HSE06 gives the (11-20) surface of B2NP (space group R3m) (5.8 Å film) an electron affinity of 3.78 eV.

PBE+rVV10L predicts that MoTaS4 (space group P-6m2) has a density of states within about 0.4 eV of the Fermi level of 0.331 states/eV per atom.